First-principles data

zincblende BN, Zr_B defect, neutral charge state with 1 unpaired electron by PBEsol (remark: from a small supercell, whose images affect the defect strongly) → Zr-N bond length (2 nearest N atoms) 1.89 Å, distance from Zr to each of its 3rd to 4th closest N neighbors 1.97 Å